rhombohedral AlFeRu$_2$ (R$\bar{3}$m)
functional: HSE06
volume: 13.1 Å³ per atom

cubic BaMoO$_3$, +0.5% [001] uniaxial strain
functional: PBEsol
volume: 12.9 Å³ per atom

cubic Bi$_2$Ir (Fm$\bar{3}$m)
functional: optB88-vdW
calculated band gap: 0.00 eV
expt.: Bi2Ir (phase not stated): band gap = 0 eV (a metal, no gap)

trigonal MoS$_3$TaTe (P3m1)
functional: SCAN+rVV10
formation energy: -0.89 eV per atom

trigonal CdPbSe$_2$ (P3m1)
functional: r²SCAN+rVV10
lowest optical phonon at the zone centre (negative if imaginary): 16.32 cm⁻¹

AgHg2GaTe4 (I-42m)
functional: LDA
elastic constant C44: 23.68 GPa
highest zone-centre vibration of the computed cell: 197.1 cm⁻¹
Poisson's ratio (Hill average): 0.348
longitudinal speed of sound in a polycrystal: 3.177 km/s
transverse speed of sound in a polycrystal: 1.533 km/s
elastic Debye temperature: 162.3 K

orthorhombic ordered Mg$_{0.2}$Hg$_{0.4}$Cd$_{0.4}$S (Imm2)
functional: PET-OMAD-S (machine-learned potential)
lowest optical phonon at the zone centre (negative if imaginary): 21.68 cm⁻¹

monoclinic ordered PbS$_{0.25}$Te$_{0.75}$ (C2/m)
functional: PET-OMat-S (machine-learned potential)
formation energy: -0.43 eV per atom

trigonal AuNi$_2$Sn$_2$ (P3m1), under an applied pressure of 3 GPa
functional: HSE12
volume: 16.3 Å³ per atom

monoclinic SeSnTeZn (Pm)
functional: PBEsol
volume: 28.1 Å³ per atom

tetragonal ordered Ge$_{0.25}$Si$_{0.75}$ (I$\bar{4}$2d), uniaxial strain ∥ [100]: +3%, transverse dimensions constant
functional: PBEsol
energy relative to the unstrained cell: 8.358 meV/atom
uniaxial stress, positive in tension: 4.279 GPa

rhombohedral CsSTeY (R3m)
functional: r2SCAN
remark: without LO-TO splitting
highest zone-center phonon frequency: 234 cm⁻¹

rhombohedral CaNi$_4$O$_2$S$_6$ (R$\bar{3}$m)
functional: HSE03
density of states within about 0.4 eV of the Fermi level: 0.252 states/eV per atom
spin polarisation near the Fermi level: 95.79 %
largest spin moment on one atom: 1.042 μB

Zr6IrPd (I4/mmm), on the lattice of Ti6IrPd
functional: r2SCAN
mean distance to the nearest neighbour: 2.720 Å
mean distance from the Zr site to its 14 nearest neighbours: 2.947 Å

CsNaSe (P4/nmm)
functional: B1WC
calculated smallest direct gap: 3.124 eV

TiRh3 (Pm-3m)
functional: BEEF-vdW
lowest optical phonon at the zone centre (negative if imaginary): 162.6 cm⁻¹

trigonal Se$_6$Ti$_2$Zr (P$\bar{3}$m1)
functional: rVV10
density of states within about 0.2 eV of the Fermi level: 0.279 states/eV per atom

monoclinic BGa$_2$InSb$_4$ (Pm), +2% equibiaxial strain in (001)
functional: r2SCAN
energy relative to the unstrained cell: 7.780 meV/atom
mean in-plane stress, positive in tension: 2.191 GPa

monoclinic Mn$_2$O$_4$V (C2/m)
functional: r2SCAN
remark: not the ground state; doubtful
mean electron effective mass: 2.15 electron masses

rhombohedral ordered HgS$_{0.6}$Te$_{0.4}$ (R3m)
functional: PET-OMAD-S (machine-learned potential)
bulk modulus: 47 GPa

tetragonal Cl$_5$Cs$_2$ISn (I4mm)
functional: PBEsol+D3
formation energy: -1.66 eV per atom

Hf2Ti2C3 (I4/mmm)
functional: PBEsol
elastic constant C33: 379.3 GPa
elastic constant C44: 124.3 GPa
Poisson's ratio (Hill average): 0.228
longitudinal speed of sound in a polycrystal: 6.542 km/s
transverse speed of sound in a polycrystal: 3.885 km/s
elastic Debye temperature: 548.8 K

Y2Pt3Zn (R-3m)
functional: MACE-MPA-0 (machine-learned potential)
shear modulus (Hill average): 46.60 GPa
Young's modulus (Hill average): 125.0 GPa
elastic constant C11: 222.4 GPa
elastic constant C12: 88.37 GPa
elastic constant C13: 89.08 GPa
elastic constant C33: 204.9 GPa

tetragonal lithium strontium orthosilicate (I$\bar{4}$2m)
functional: HSE06
calculated smallest direct gap: 7.409 eV

tetragonal Al$_3$Ru$_2$Ta (P4mm)
functional: r2SCAN
calculated band gap: 0.00 eV

monoclinic ordered GeS$_{0.2}$Se$_{0.2}$Te$_{0.6}$ (Cm), +2% biaxial strain parallel to (001), zero out-of-plane strain
functional: HSE06
calculated smallest direct gap: 1.086 eV
energy relative to the unstrained cell: 4.794 meV/atom
mean in-plane stress, positive in tension: 1.443 GPa

hexagonal manganese diselenide (P6$_3$/mmc)
functional: HSE06
remark: not the ground state
net magnetic moment: 1.00 μB per atom
expt.: MnSe2 (P-3m1): saturation moment per atom = 1.3 μB (monolayer, film, approximate, MBE-grown on GaSe-seeded GaAs)

rhombohedral CoNb$_2$Ru$_3$ (R$\bar{3}$m)
functional: HSE03
volume: 14.4 Å³ per atom

hexagonal ordered LiSrP$_{0.5}$As$_{0.5}$ (P$\bar{6}$m2)
functional: LDA
volume: 21.6 Å³ per atom

orthorhombic K$_2$S$_2$Zn (Ibam)
functional: PBEsol
volume: 25.6 Å³ per atom

monoclinic ordered La$_2$Al$_2$Se$_{0.5}$S$_{0.5}$ (C2/m)
functional: HSE06
volume: 26.0 Å³ per atom

rhombohedral AlBaCaCu (R3m)
functional: PBEsol
volume: 31.8 Å³ per atom